First-principles data

compound	symmetry	functional	computed band gap [eV]
Na4Li3Ba8AgTe8F8	No. 111	HSE06	3.34